Calculated properties

Neutral V_S (site 2 of 2) in Zn₄S₂SeTe (#160) (supercell size: 32 atoms, reference: pure elements) was studied in PBE, where its formation energy equals 3.41 eV. Neutral V_N (site 5 of 6) in indium scandium aluminum nitride InScAl₄N₆ (#156) (supercell size: 36 atoms, reference: pure elements) was studied in MACE-MPA-0 (machine-learned potential), where its formation energy equals 4.18 eV. Neutral Oᵢ in B1 zinc(II) oxide (32-atom host supercell, Zn-rich regime) was studied in PBEsol (remark: doubtful: it includes the strain energy of another functional's geometry), where its formation energy equals 3.93 eV. Neutral V_Co in ScZrCo₄ intermetallic (#216) (supercell size: 24 atoms, reference: pure elements) was studied in LDA (remark: doubtful: it includes the strain energy of another functional's geometry), where its formation energy equals 2.46 eV.